DFT results

vdW-DF-C09 predicts that La$_2$MoO$_6$ [P$\bar{3}$1m] has a mean electron effective mass of 0.77 m_e.